Calculated properties

- sinoite (disilicon dinitride oxide), nitrogen-on-oxygen antisite adjacent to a nitrogen-on-oxygen antisite (N<sub>O</sub>–N<sub>O</sub>), charge +1, spin 1/2, about Cs symmetry, nucleus: Si with 4 N at 1.69 to 1.84 Å, 2.7 Å from the atom with the most spin, mean of 2 alike: PBEsol on HSE06 geometries net spin within the atom's Voronoi cell 0.011 electrons
- amorphous In-Ga-O with In:Ga = 1:1, Ga atom (bonded to 5 O; 2.32 Å from the defect) at interstitial H (charge -1; as a hydroxyl; nearest metals Ga at 2.3 Å, Ga at 2.6 Å, In at 2.6 Å, In at 2.9 Å and Ga at 3.1 Å): HSE06 on r2SCAN geometries (remark: such values missed their lab check; a learned potential made the glass; metals trap two of the electrons, and in HSE06 such forms are almost never as stable as charge +1; includes a lasting rearrangement of the glass) ⁷¹Ga quadrupolar coupling constant C_Q -31.4 MHz
- Se-site Hf in free-standing 2H-MoSe<sub>2</sub> single layer: r2SCAN+rVV10 (remark: not checked against measurements) E<sub>f</sub>^0 (hcp Hf and solid Se references) 2.65 eV
- amorphous In-Zn-O with In:Zn = 1:2, metal atom (of those within 4 Å) whose 1s level changes most at interstitial H (charge +1): HSE06 ΔSCF on r2SCAN geometries (remark: not checked against measurements; a learned potential made the glass; some sites include a lasting rearrangement of the glass) 1σ spread of the In 3d core-level binding-energy shift over 6 sites where that atom is In 0.18 eV
- ordered Hf<sub>0.5</sub>Zr<sub>0.5</sub>O<sub>2</sub> (No. 7), yttrium-for-hafnium substitution adjacent to hydrogen at an interstitial site (Y<sub>Hf</sub>–H<sub>i</sub>), polar orthorhombic phase, Hf and Zr in alternate (001) planes, charge -1, spin 1/2, about C1 symmetry, nucleus: O with 2 Zr at 2.11 to 2.30 Å and 2 Hf at 2.13 to 2.20 Å, 2.3 Å from the atom with the most spin: r2SCAN on HSE06 geometries (remark: this charge is never the stable one) ¹⁷O quadrupole coupling constant -1.15 MHz, net spin within the atom's Voronoi cell 0.032 electrons
- zincblende gallium arsenide (No. 216), nitrogen-for-arsenic substitution adjacent to a sulfur-for-arsenic substitution (N<sub>As</sub>–S<sub>As</sub>), charge +1: r2SCAN (remark: such values missed their lab check, which had only other elements; one k-point can split like atoms by about 0.3 eV) initial-state chemical shift of the gallium 2p binding energy for one atom 1.3 Å from the centre of the defect, referenced to the perfect lattice 1.13 eV, initial-state Ga 2p core-level binding-energy shift relative to the perfect crystal, averaged over 2 atoms 2.9 Å from the defect center 0.66 eV, initial-state Ga 2p core-level binding-energy shift relative to the perfect crystal, averaged over 2 atoms 3.2 Å from the defect center 0.61 eV, initial-state chemical shift of the gallium 2p binding energy for one atom 3.9 Å from the centre of the defect, referenced to the perfect lattice 0.67 eV, initial-state chemical shift of the gallium 2p binding energy for one atom 4.3 Å from the centre of the defect, referenced to the perfect lattice 0.74 eV
- amorphous In-Ga-O with In:Ga = 2:1, O atom (bonded to 4 In; 3.24 Å from the defect) at an O vacancy (charge 0; the missing O was bonded to 3 In; nearest metals In at 1.6 Å, In at 1.9 Å, In at 2.3 Å, In at 3.3 Å and In at 3.5 Å): r2SCAN (remark: such values missed their lab check; a learned potential made the glass) electric quadrupole coupling constant C_Q of the O-17 nucleus 1.58 MHz, asymmetry parameter η of the electric field gradient tensor 0.86
- amorphous SiO<sub>2</sub> with 2.1 OSiMe3 and 2.1 OH groups per nm², one impact of a neutral 25 eV Ar atom, incident along the normal, on a line that passes 1.65 Å from H 1.5 Å above the top and 0.92 Å from O 1.2 Å below the top, slab at 0 K: RPBE on r2SCAN geometries (remark: not checked against measurements; one trajectory, not a mean; a learned potential made the glass) irreversible energy change: relaxed slab with the Ar and all ejecta at rest, over the untouched slab and the free projectile 2.92 eV
- solid SrF<sub>2</sub> (Fm-3m), etch reaction SrF2(s) + HNMe2(g) → SrF(NMe2)(g) + HF(g): RPBE//r2SCAN+rVV10 (remark: only r2SCAN+rVV10 has a lab check's verdict) overall energy of reaction per atom etched 4.98 eV
- 2H-aluminum nitride, arsenic-for-aluminum substitution (As<sub>Al</sub>), net spin 0 μB at charge +2 and 1 μB at charge +1: r2SCAN (remark: one charge is never the lowest (negative U); from an extrapolated curve; such barriers missed their lab check, and real ones can be far lower) E<sub>b</sub>,n (classical, CC diagram, q = +2 before capture) 0.18 eV
- cubic ordered In<sub>0.25</sub>Al<sub>0.75</sub>As (No. 215), platinum at an interstitial site (Pt<sub>i</sub>), an ordered alloy: HSE06 (remark: a lower state may be missing; this method missed its lab check on levels) luminescence band width at room temperature for capture of an electron by the defect with charge +1 0.36 eV
- bond cleavage in SiIOCH<sub>3</sub>* to yield CH<sub>3</sub>O* and SiI* on the Si-terminated HfSi(210) slab (bulk cell with b < c < a): r2SCAN+rVV10//rev-vdW-DF2 (remark: the same calculation in rev-vdW-DF2 missed its lab check) energy barrier for the surface reaction from the adsorbed initial state 0.71 eV
- Si dangling bond (backed by three O) with P in place of the Si near the interface of SiO2 on Si(001) (model 2), 2.6 Å into the amorphous SiO2 from interface 1: HSE06 (remark: one site in one model) net spin polarization N↑ − N↓ in charge state 0 0.00 Bohr magnetons, length of the shortest bond formed by the P atom, with O, charge state 0 1.607 Å, intrinsic atomic orbital (IAO) partial charge of P in charge state 0 1.31 e
- Ga<sub>2</sub>O<sub>3</sub> with an amorphous structure, Ga atom (bonded to 4 O at 1.81 to 1.94 Å), defect-free, quenched sample 7: r2SCAN with semicore states (remark: such values missed their lab check; a learned potential made the glass) ⁷¹Ga quadrupolar coupling constant C_Q 15.8 MHz
- reaction Ru(CH2CHCH2)2(cod)* → Ru(CH2CHCH2)2* + cod* on Ru(0001) precovered with 10.1 H per nm², 1.59 nm² cell, cod: 1,5-cyclooctadiene: harmonic transition-state theory on r2SCAN+rVV10//rev-vdW-DF2 (remark: the same calculation in rev-vdW-DF2 missed its lab check on clean surfaces' barriers; the search may have missed a lower arrangement of the layer; DFT didn't follow the whole path; may be too fast, as any rise to the separated fragments isn't counted) base-10 logarithm of the forward reaction rate constant in s⁻¹ at 200 °C -2.0, base-10 logarithm of the forward reaction rate constant in s⁻¹ at 300 °C 0.8, base-10 logarithm of the forward reaction rate constant in s⁻¹ at 400 °C 2.8, log10 of the reactive sticking probability at 300 °C, assuming no blocking by the layer -2.1
- reaction Al(N(CH3)2)3* → Al(N(CH3)2)2* + N(CH3)2* on Al/Sc-terminated Al3Sc(111) precovered with 2.5 (Cp) per nm², 2.03 nm² cell: optB88-vdW//rev-vdW-DF2 (remark: the same calculation in rev-vdW-DF2 missed its lab check on clean surfaces' barriers; the surface itself rearranges) energy barrier for the surface reaction from the adsorbed initial state 0.78 eV, TS energy vs. gas-phase reactant -0.47 eV, ΔE<sub>a</sub>,app (covered − clean), with gas-phase reference states 1.12 eV
- Pt (Fm-3m), interstitial I, another low site, I next to 6 Pt, 1.97 Å from the nearest ideal Pt site: r2SCAN (remark: run without spin, though r2SCAN would give the crystal moments) shortest I-Pt interatomic distance 2.42 Å
- unsupported 2-cation-layer HfO<sub>2</sub> (001) slab cleaved from the monoclinic P21/c phase, with 2 × (O replaced by 2 F) on each face per 26 Å² cell: r2SCAN on r2SCAN+rVV10 geometries (remark: not checked against measurements; the bare film is only metastable) energy of the exchange reaction between the bare film and HF, evolving H<sub>2</sub>O, per O replaced by 2 F (negative if exothermic) -2.570 eV
- 4H-silicon carbide, silicon-on-carbon antisite adjacent to oxygen at an interstitial site (Si<sub>C</sub>–O<sub>i</sub>), on the quasi-cubic site of C, net spin 0 μB at charge +2 and 1 μB at charge +1, in a metastable form at charge +2: HISS (remark: one charge is never the lowest (negative U); such values missed their lab check) vertical emission energy for radiative electron capture at charge state +2 0.69 eV, vertical absorption energy for exciting an electron from the defect at charge +1 to the conduction band 3.43 eV, vertical optical emission energy, defect to valence band, charge +1 before capture 0.26 eV, vertical photoionization energy for hole emission from charge state +2 2.99 eV
- the first intermediate in the aqueous cleavage of the Si-Si bond of SiH2(SiH3)-SiH3 (a cluster model of silicon) by F⁻, 2 further explicit waters, etchant at 1 mol/L, associative path; at this point: adduct: B3LYP-D4/C-PCM silicon–silicon separation along the bond to the leaving group 2.344 Å, length of the new Si-F bond 1.927 Å, angle between the newly formed bond and the leaving-group bond 91 degrees
- amorphous In-Ga-O with In:Ga = 1:5, Ga atom (neighbours O at 1.82, 1.83, 1.85 and 1.87 Å; nearest metal Ga at 3.03 Å), defect-free, quenched sample 4: HSE06 ΔSCF on r2SCAN geometries (remark: not checked against measurements; a learned potential made the glass) ΔBE(Ga 2p) relative to the Ga mean in the defect-free film -0.01 eV
- a-In–Ga–Zn–O with cation ratio In:Ga:Zn = 3:2:1, In atom (bonded to 6 O at 2.08 to 2.46 Å), defect-free, quenched sample 4: r2SCAN with semicore states (remark: such values missed their lab check, which had only other elements; a learned potential made the glass) indium-115 quadrupolar coupling C_Q -309 MHz
- hexagonal AlNTi<sub>2</sub> (No. 194), vacancy-assisted germanium migration, on Al's site, paired with a vacancy of Al: r2SCAN (remark: not checked against measurements; activation energies built on it missed their lab check) migration barrier within the (001) plane 0.83 eV, highest transition-state energy among the impurity hops, referenced to the ground-state impurity–vacancy complex 0.57 eV
- C on the Si sublattice at the Σ5 (310)[001] symmetric tilt GB of NiSi<sub>2</sub> with the fluorite structure, one solute atom per 0.92 nm²: r2SCAN (remark: not checked against measurements; the fracture surfaces are metastable; a lower, rearranged form isn't counted; the cut leaves faces that lie above the crystal's plain ones) free-surface segregation energy from its most stable form, off the lattice sites beside an empty Si site, in bulk NiSi2 (negative if bound) (solute at its most stable site on either fracture surface) -2.31 eV